{"compound": "CaTi2N3", "space_group": "Pmmn", "method": "r²SCAN", "computed bandgap energy [eV]": 0.00}
{"compound": "V2O5", "space_group": "Fdd2, #43", "method": "r²SCAN", "formation energy [eV atom⁻¹]": -2.43, "experiment": "V2O5 (Pmmn): formation enthalpy -373 kcal/mol (298 K)"}